Ba5Hf4O13 (space group I4/mmm), uniaxial strain ∥ [001]: -2%
functional: r2SCAN meta-GGA
avg. transverse strain εT: 0.433 %

MAX-phase CGaTi2, uniaxial strain ∥ [0001]: -2.4%
functional: r2SCAN meta-GGA
avg. transverse strain εT: 0.456 %

YPt2B2C (space group I4/mmm), +2% uniaxial strain along [001]
functional: r2SCAN meta-GGA
avg. transverse strain εT: -0.490 %

Co9Fe2Pd (space group P3m1), uniaxial strain ∥ [0001]: -2%
functional: DFT (PBEsol)
avg. transverse strain εT: 0.457 %

BaCu2Pt3 (space group P6/mmm), uniaxial strain ∥ [0001]: +1.2%
functional: r2SCAN meta-GGA
avg. transverse strain εT: -0.345 %

NbTa5 (space group P-3m1), uniaxial strain ∥ [0001]: -1.5%
functional: r2SCAN meta-GGA
avg. transverse strain εT: 0.509 %

strontium orthostannate (Sr2SnO4) (space group P42/ncm), uniaxial strain ∥ [001]: +1%
functional: HSE06 hybrid DFT
avg. transverse strain εT: -0.346 %

HNbSSe (space group R3m), uniaxial strain ∥ [11-20]: -4.5%
functional: HSE06+D3
avg. transverse strain εT: 0.888 %

CuNiRh4 (space group P3m1), uniaxial strain ∥ [0001]: -2.4%
functional: DFT (PBEsol)
avg. transverse strain εT: 0.735 %

AlGaIn2Se6 (space group R3m), uniaxial strain ∥ [11-20]: -0.75%
functional: r2SCAN+D3(BJ)
avg. transverse strain εT: 0.195 %

AlGaIn3N5 (space group R3m), uniaxial strain ∥ [11-20]: -0.75%
functional: HSE06 hybrid DFT
avg. transverse strain εT: 0.210 %

CGe6Si5 (space group P3m1), uniaxial strain ∥ [0001]: +1.5%
functional: r2SCAN meta-GGA
avg. transverse strain εT: -0.240 %

In5P4Sb (space group I-4m2), uniaxial strain ∥ [001]: +0.75%
functional: r2SCAN meta-GGA
avg. transverse strain εT: -0.260 %

RuSiZr (space group P-62m), uniaxial strain ∥ [11-20]: +3%
functional: r2SCAN meta-GGA
avg. transverse strain εT: -0.831 %

gallium(III) sulfide (Ga2S3) (space group Cm), uniaxial strain ∥ [001]: +1.6%
functional: r2SCAN meta-GGA
avg. transverse strain εT: -0.388 %

Co3Ni (space group P63/mmc), uniaxial strain ∥ [1-100]: -2.4%
functional: DFT (PBEsol)
avg. transverse strain εT: 0.703 %

wurtzite InSb (space group P63mc), -1.2% uniaxial strain along [0001]
functional: r2SCAN meta-GGA
avg. transverse strain εT: 0.243 %

MnGa2Al6 (space group P-62m), +1% uniaxial strain along [0001]
functional: r2SCAN meta-GGA
avg. transverse strain εT: -0.192 %

HfNbPtS6 (space group P3m1), uniaxial strain ∥ [11-20]: -1%
functional: r2SCAN+D3(BJ)
avg. transverse strain εT: 0.252 %

Cu2LuO4 (space group I41/a), uniaxial strain ∥ [001]: -2%
functional: r2SCAN meta-GGA
avg. transverse strain εT: 0.685 %

zircon-type LuVO4 (space group I41/amd), +0.5% uniaxial strain along [110]
functional: r2SCAN meta-GGA
avg. transverse strain εT: -0.203 %

NbPt3S3Se5 (space group P3m1), uniaxial strain ∥ [0001]: +2.25%
functional: r2SCAN+D3(BJ)
avg. transverse strain εT: -0.222 %

wurtzite ZnSe (space group P63mc), -3% uniaxial strain along [11-20]
functional: HSE06 hybrid DFT
avg. transverse strain εT: 0.840 %

LaNiO3 (space group R-3c), -1.2% uniaxial strain along [1-100]
functional: r2SCAN meta-GGA
remark: doubtful: the cells may differ in a second way, such as a distortion that only some of them made, so their differences needn't come from the stated change
avg. transverse strain εT: 0.545 %